Calculated properties

RbLiNb2Se4 in P-3m1 by r²SCAN+rVV10 -> mean atomic volume 20.8 Å3/atom